First-principles data

Crystal, System, Theory, Remark, Segregation energy relative to the film center (negative = favorable) [eV per Si]
a free-standing (111) film of 6 cation layers cut from polar orthorhombic (Pca21) ZrO2, "polar axis c, 1×2 cell, with 2 × (OH⁻ added on the positive face and H⁺ added on the negative face), doped with 1 Si for Zr per 92 Å² cell, dopants in the outermost cation layer at the polarization's negative face", LDA on r2SCAN+rVV10 geometries, the same calculation in r2SCAN+rVV10 missed its lab check, -1.064